At the rev-vdW-DF2 level, hexagonal SrIr3Ga2 (space group No. 191) shows a theoretical band gap of 0.00 eV.
According to WC, orthorhombic VMoIrRh (space group No. 47) has a theoretical band gap of 0.00 eV.